Calculated properties

* amorphous 2:1:2 indium-gallium-zinc oxide, In atom (with a share of the trapped electrons; neighbours O at 2.03, 2.16 and 2.19 Å; nearest metal Zn at 2.69 Å; 1.64 Å from the defect) at an O vacancy with one H 3.5 Å away (charge -1; as H on metal; the missing O was bonded to 2 In and 1 Zn; the metals nearest to the vacant site are In at 1.6 Å, Zn at 1.7 Å, Zn at 1.8 Å, In at 3.6 Å and Zn at 4.0 Å): DFT-r2SCAN (remark: not checked against measurements; a learned potential made the glass; metals trap two of the electrons, and in HSE06 such forms are almost never as stable as charge +1; without the cell's charged background, about 0.2 eV higher per unit of positive charge; with the core hole its sign may differ) initial-state In 1s core-level binding energy shift relative to the In average in the defect-free film 0.53 eV, In 1s binding energy shift in the initial-state approximation, relative to the same atom without the defect 0.44 eV
* ScAl [Pm-3m], Fe on Sc's site: RPBE on r2SCAN geometries (remark: not checked against measurements; may not be converged with the cell's size) dissolution energy of Fe with elemental bulk Fe and Sc as reference states 1.19 eV
* amorphous InGaZnO4 of low density (5.24 g/cm³), O atom (bonded to 2 Ga and 1 Zn; 3.55 Å from the defect) at an O vacancy with one H 2.5 Å away (charge -1; as H on metal; the missing O was bonded to 1 In and 2 Zn; the metals nearest to the vacant site are Zn at 1.2 Å, In at 1.9 Å, Zn at 2.8 Å, Ga at 3.1 Å and Ga at 3.4 Å): DFT-r2SCAN (remark: such values missed their lab check; a learned potential made the glass; metals trap two of the electrons, and in HSE06 such forms are almost never as stable as charge +1) ¹⁷O quadrupolar coupling constant C_Q 5.84 MHz, η_Q 0.35
* H-terminated Si(100)-(2×1) (one H per dimer atom), one impact of a neutral 5 eV H atom, polar angle 0°, aim 0.1 Å from highest Si, trajectory clearing H at 1.4 Å above the top by 0.58 Å and Si at the top by 0.10 Å, T_slab = 0 K, at F_max on the projectile: r2SCAN molecular dynamics (remark: the total energy wasn't well conserved; one trajectory, not a mean) projectile KE 1.29 eV
* amorphous Ga-Zn oxide (Ga:Zn = 5:1), O atom (bonded to 2 Ga and 1 Zn; 3.35 Å from the defect) at an O vacancy (charge +2; the missing O was bonded to 2 Ga and 1 Zn; nearest metals Zn at 2.2 Å, Ga at 2.4 Å, Ga at 2.9 Å, Zn at 3.3 Å and Ga at 3.3 Å): LAK on r2SCAN geometries (remark: such values missed their lab check; a learned potential made the glass; includes a lasting rearrangement of the glass) ¹⁷O quadrupolar coupling constant C_Q 5.17 MHz
* zircon-type ZrSiO4, defect pair of Zr-site La and Zr-site La (LaZr–LaZr), charge +2, spin 2, about C2 symmetry, nucleus: Zr with 8 O at 2.05 to 2.30 Å, 2.11 Å from the atom with the most spin, mean of 2 alike: DFT-HSE06 (remark: the defect's images may have set the spin's place; the isotropic part is numerically unsure by about 3 MHz; the isotropic part lacks core polarization) isotropic ⁹¹Zr HFCC 3.39 MHz
* a-HfO2 with OH coverage of 6.7 nm⁻², Si atom (in SiH3; bonded to 3 H, and to O of the surface) of reacted SiH3Cl (split into SiH3 (on O) and Cl (on Hf)), adsorbate coverage of 0.84 per nm²: PBEsol ΔSCF on r2SCAN+rVV10 geometries (remark: not checked against measurements; one small patch, and a learned potential made the glass; other products may be lower) chemical shift of the silicon 2p3/2 binding energy relative to silicon bound to 3 H and Cl in SiH3Cl vapour -2.25 eV
* (0001)-oriented hexagonal La2O3 with a hydroxylated surface carrying 10.0 OH sites per nm², Si atom (in H2ISi; bonded to 2 H and I, and to O of the surface) of reacted SiH2I2 (split into H2ISi (on O) and I (on La)), adsorbate coverage of 0.83 per nm²: PBEsol ΔSCF on r2SCAN+rVV10 geometries (remark: not checked against measurements; one of several forms of this termination; the surface is metastable, as it has a lower form; other products may be lower; a little less sure, as it converged slowly) binding-energy shift ΔE_B of the Si 2p3/2 level from that of Si bound to 2 H and 2 I in gaseous SiH2I2 -3.09 eV
* gas-phase insertion reaction of SiF2 with Si(CH3)4 giving CH3Si(CH3)2SiF2CH3: ωB97X-D3(BJ) Si···C separation in the product after cleavage of this bond 3.57 angstrom, Mayer bond order of the broken Si-C bond in the product 0.00, Si-Si distance (new bond in the product) 2.33 Å, Si-Si Mayer bond order (new bond in the product) 0.90, product Si-C bond length (bond formed by the reaction) 1.85 angstrom, MBO of the newly formed Si–C bond in the product 1.13
* HCHO* on CH2CHCH2-precovered Ir(111), 2.9 CH2CHCH2 nm⁻², lateral cell area: 1.03 nm²: rev-vdW-DF2 shortest adsorbate-to-substrate C–Ir bond distance 2.13 angstrom, shortest adsorbate-to-substrate O–Ir bond distance 2.02 angstrom, C–H bond distance in the adsorbate 1.11 angstrom, C–O bond distance in the adsorbate 1.40 angstrom
* scandium trialuminide [Pm-3m], L1_2 ordered cubic structure, compression along [110] under uniaxial stress (other components relaxed): DFT-r2SCAN (remark: not checked against measurements; approximate; only a few wavevectors were tested) ideal strength (true stress, limited by phonon instability) 72.3 GPa, compressive engineering strain at first instability 17.2 %
* aluminium nitride, defect pair of Al-site Sc and Al-site Ge (ScAl–GeAl), charge 0, spin 1/2, about C1 symmetry, nucleus: N with 2 Al at 1.84 to 1.86 Å, 1 Ge at 1.89 Å and 1 Sc at 2.08 Å, 1.89 Å from the atom with the most spin: DFT-HSE06 (remark: this charge is never the stable one) principal component of A(¹⁴N) with the smallest absolute value 30.5 MHz, intermediate-magnitude principal value of the ¹⁴N hyperfine tensor 30.7 MHz, largest-magnitude principal value of the ¹⁴N hyperfine tensor 46.0 MHz, core contribution to A_iso(¹⁴N) -4.35 MHz
* α-cristobalite SiO2(101) with single silanols (one OH per surface Si) at 4.9 per nm², reaction O-WCl4* + H2S → O-WCl3(SH)* + HCl (co-reactant's ligand exchange; following O-H* + WCl5 → O-WCl4* + HCl; the grafted W is bonded to one O and one OH of the surface), lateral cell area of 1.63 nm²: r2SCAN+rVV10 (remark: the saddle may be that of another motion) lower bound on the size of the imaginary frequency along the reaction coordinate at the TS 97 cm⁻¹
* gallium monoarsenide [F-43m], Au_Ga at the Ga core of the perfect 60° dislocation, Burgers vector 1/2⟨110⟩, line along ⟨110⟩, glide plane (111), core structure: glide set, with a 5/7 ring and a single period, one defect per 16.0 Å of line: DFT-r2SCAN (remark: this method missed its lab check in Si; includes the potential of a charged line, which depends on the cell) defect–dislocation binding energy at midgap E_F, q = -2 at the core and q = -1 in the bulk, positive for attraction 1.56 eV, defect–dislocation binding energy for q = -1, positive for attraction 1.41 eV, defect–dislocation binding energy for q = -2, positive for attraction 1.65 eV
* amorphous GaZnO_x (Ga/Zn = 1/1), Zn atom (bonded to 4 O at 1.91 to 2.07 Å), defect-free, melt-quenched sample 5: r2SCAN with semicore states (remark: such values missed their lab check; a learned potential made the glass) ⁶⁷Zn quadrupole coupling C_Q (eQV_zz/h) -23.1 MHz
* gaseous AlHEt2, name: diethylhydridoaluminium: G0W0@ωB97X-D3(BJ)//ωB97X-D3(BJ) (remark: not checked against measurements) binding energy of occupied level 8, counted from the highest, with levels of like energy grouped 14.9 eV, binding energy of occupied level 9, counted from the highest, with levels of like energy grouped 15.1 eV, binding energy of occupied level 10, counted from the highest, with levels of like energy grouped 20.0 eV, binding energy of occupied level 11, counted from the highest, with levels of like energy grouped 23.8 eV
* the aqueous cleavage of the Ge-O bond of Ge(SiH3)3-OH (a cluster model of SiGe) by HF with H3O⁺, 3 further explicit waters, etchant at 1 mol/L, its parts already together, associative path: r2SCAN-D4/SMD//B3LYP-D4 (remark: this method missed its lab check; rough, as its top isn't a saddle) Gibbs free energy of activation ΔG‡ at 25 °C for the greatest climb from the reactants or any previously reached minimum 39.6 kJ mol⁻¹, log10 of the Eyring rate constant per bond (s⁻¹) at 25 °C and 1 M preassociated etchant 5.9
* reaction Ni(iPr-dad)2* → Ni(CH3CH(CH3)NCHCHNC(CH3)CH3)(iPr-dad)* + H* on Al/Ni-terminated NiAl(110) precovered with 7.3 CH3 per nm², 1.64 nm² cell, iPr-dad: 1,4-diisopropyl-1,4-diazabutadiene: rev-vdW-DF2 (remark: the barrier may be too high, as the path starts above the reactants' lowest state) r(C···H) of the scissile bond in the transition structure 1.83 angstrom, absolute value of the transition-state imaginary frequency, frozen slab 401 cm⁻¹, transition-state net Bader charge of the adsorbate -0.04 e, ΔE_ZPE‡ for the forward reaction -0.20 eV
* product complex of the gas-phase protolysis Ru(acac)3 + HCl → Ru(acac)2Cl + Hacac, doublet; Hacac: acetylacetone (enol), acac: acetylacetonate: ωB97X-D3(BJ) Ru–O separation for the bond that undergoes scission in the reaction 2.09 angstrom, ruthenium-oxygen bond order from Mayer analysis for the bond that the reaction breaks 0.28, H–Cl separation for the bond that undergoes scission in the reaction 4.19 angstrom, hydrogen-chlorine bond order from Mayer analysis for the bond that the reaction breaks 0.00, Ru–Cl distance (bond formed in the reaction) 2.31 angstrom, Mayer bond order for the ruthenium–chlorine bond established in the course of the reaction 0.92
* Ge-site vacancy close to the SiO2/Si0.25Ge0.75(001) interface with relaxed Si0.25Ge0.75, 4.7 Å deep in Si0.25Ge0.75 from interface 2, site coordinated by 3 Ge and 1 Si: HISS (remark: one site in one model; shallow levels aren't counted; includes a wider rearrangement of the stack; a broken-symmetry spin state) energetically favoured charge state with E_F at the top of the Si0.25Ge0.75 valence band 0.00 e, stable defect charge state at E_F = E_C of Si0.25Ge0.75 -2 e
* reaction Ti(CH3)Cl3(g) + 2 SiHCl3(g) + 4 H2(g) → TiSi2(s) + CH4(g) + 9 HCl(g): rev-vdW-DF2 (remark: this method missed its lab check, putting depositions too far uphill) electronic contribution to the reaction energy 5.69 eV, reaction Gibbs energy at 200 °C with all gaseous species at partial pressures of 1 bar 3.92 eV, reaction Gibbs energy at 300 °C with all gaseous species at partial pressures of 1 bar 3.53 eV, reaction Gibbs energy at 400 °C with all gaseous species at partial pressures of 1 bar 3.15 eV
* amorphous In-Ga-Zn oxide (In:Ga:Zn = 3:2:1), H atom (neighbours Ga at 1.63 Å (which has 3 O), Zn at 1.83 Å (4 O); nearest O at 2.59 and 2.61 Å) at an O vacancy holding one H (charge -1; as H on metal; the missing O was bonded to 1 In, 1 Ga and 1 Zn; nearest metals Zn at 1.9 Å, Ga at 1.9 Å, In at 2.2 Å, Ga at 3.2 Å and In at 3.7 Å): DFT-r2SCAN (remark: such values missed their lab check, which had only other elements; a learned potential made the glass; metals trap two of the electrons, and in HSE06 such forms are almost never as stable as charge +1) ²H QCC (C_Q) 0.074 MHz, η_Q 0.11
* (Y, W)-codoped t-ZrO2 (P42/nmc) with dopants on 6.25% and 3.12% of cation sites, respectively, zero pressure, one Zr29Y2WO64 SQS: HSE06 on r2SCAN+rVV10 geometries (remark: not checked against measurements) offset of the highest occupied level from that of the polar Pca2_1 phase, aligned at the anions -0.17 eV, CBM relative to the polar Pca21 phase's CBM, anion-aligned 0.24 eV
* α-Ga2O3 [R-3c], Fe on Ga's site, charge +2, 3 unpaired electrons, no free-carrier scattering, 1e20 defects/cm³, averaged over directions: PBEsol (partly with r2SCAN force constants) + T-matrix and Boltzmann transport (remark: the same calculation in r2SCAN missed its lab check on dopants that give free carriers; the defect's scattering is probably a little low; leaves out scattering by the defect's spin or reorientation) thermal conductivity (lattice part, 200 K) 22.2 W m-1 K-1, thermal conductivity (lattice part, 400 K) 10.1 W m-1 K-1, thermal conductivity (lattice part, 600 K) 6.76 W m-1 K-1
* amorphous InGaO_x (In/Ga = 1/1), O atom (bonded to 2 In and 1 Ga at 1.86 to 2.12 Å), defect-free, melt-quenched sample 8: r2SCAN with semicore states (remark: such values missed their lab check; a learned potential made the glass) ¹⁷O quadrupolar coupling constant C_Q 3.62 MHz
* 2H-molybdenum(IV) sulfide, defect pair of Mo-site Ta and S-site Cl (TaMo–ClS), 2H polytype, at the measured lattice, charge 0, atom: Mo with 5 S at 2.39 to 2.41 Å and 1 Cl at 2.47 Å, 2.5 Å from the defect: DFT-r2SCAN net Bader charge on Mo in the ground state 1.21 e, shift in the QTAIM atomic charge of Mo from its value in the defect-free crystal -0.03 e
* Ge(111) whose top-layer Ge atoms each carry one F, etch step Cl2(g) → Cl (on its neighbour Ge) + Cl (on the site's own Ge), with the surface's Ge-Ge (the named bond) parted (the first reaction of Cl2 near the Ge-Ge back bond of (*Ge)2GeF2; once the site has reacted with 1 F2), A = 1.25 nm² per surface cell: HSE06-D3(BJ)//r2SCAN+rVV10 with a ωB97M-V cluster correction (remark: r2SCAN+rVV10 missed its lab check on barriers; an adsorbed atom starts beneath the surface; another bond may react more easily) E_a from the adsorbed state 1.52 eV, relative energy of the transition state, with the separated reactants as zero 1.30 eV, activation barrier in the reverse direction 2.79 eV, effective barrier, defined as the largest rise from any state to a later state 1.52 eV
* structural model 2 of the SiO2 film on Si3N4, N atom (bonded to 4 Si at 1.80 to 2.03 Å; 2.0 Å from the defect's centre; 5.5 Å into the amorphous Si3N4 from the other interface) at a Si dangling bond (backed by three N) (charge +1; 6.4 Å into the amorphous Si3N4 from the interface) in a stack: PBEsol ΔSCF on HSE06 geometries (remark: atoms' shifts narrowly missed their lab check; one small model of the interface) ΔBE(N 1s) vs. the interior mean of defect-free amorphous Si3N4 1.93 eV, initial-state part of ΔE_B(N 1s) w.r.t. the mean E_B of interior sites in amorphous Si3N4 with the defect absent 2.20 eV, final-state shift ΔE_FS(N 1s) vs. the mean line inside a-Si3N4 without the defect -0.27 eV
* 4H-carborundum [P63mc], defect pair of Si-site Sc and C-site N (ScSi–NC), 4H structure, charge state 0, at the carbon site coordinated by 4 Si at 1.88 to 1.90 Å and the silicon site coordinated by 4 C at 1.88 to 1.89 Å: DFT-r2SCAN (remark: such values missed their lab check) initial-state E_B(defective) − E_B(pristine) for Si 2p, averaged over 3 atoms 2.3 Å from the defect center 0.57 eV, average initial-state C 1s core-level shift (CLS, binding-energy scale) from pristine bulk for 2 atoms in the shell 2.7 Å from the defect center, lower in value of the shell's 2 environments -0.92 eV, initial-state chemical shift of the carbon 1s binding energy, referenced to the perfect lattice, for the atom with the higher value of 2 distinct kinds lying 2.7 Å from the centre of the defect -0.83 eV, C 1s XPS binding energy shift from the pristine host (initial-state approximation, one atom 2.8 Å away from the defect center) 0.43 eV, C 1s XPS binding energy shift from the pristine host (initial-state approximation, one atom 3.1 Å away from the defect center) 0.24 eV, initial-state E_B(defective) − E_B(pristine) for Si 2p, averaged over 2 atoms 3.3 Å from the defect center -0.12 eV
* amorphous 2:3:1 indium-gallium-zinc oxide, O atom (bonded to 2 In and 1 Ga; 3.11 Å from the defect) at interstitial H (charge -1; as H on metal; nearest metals In at 1.9 Å, In at 1.9 Å, In at 2.8 Å, Ga at 3.0 Å and Ga at 3.1 Å): DFT-r2SCAN (remark: not checked against measurements; a learned potential made the glass; usually not the lowest form at this charge; includes a lasting rearrangement of the glass; without the cell's charged background, about 0.2 eV higher per unit of positive charge; with the core hole its sign may differ) initial-state O 1s core-level binding energy shift relative to the O average in the defect-free film -0.13 eV, O 1s binding energy shift in the initial-state approximation, relative to the same atom without the defect 0.04 eV
* gas-phase ion-pair formation e⁻ + SiEt(OMe)3 → SiEt(OMe)2⁺ + OCH3⁻ + e⁻: CCSD(T)//ωB97X-D3(BJ) (remark: not checked against measurements) thermodynamic energy threshold E_thr at 0 K 9.64 eV
* wurtzite GaN(0001) film sandwiched between N-terminated VN(111) electrodes under short-circuit conditions, 8 cation monolayers, rocksalt VN epitaxially strained to the film, atomically sharp interfaces, monodomain, layers counted along P: r2SCAN+rVV10 (remark: not checked against measurements; an electrode reconstructed) g(E_F) for cation layer 7 0.0040 per eV per cation, g(E_F) for cation layer 8 0.023 per eV per cation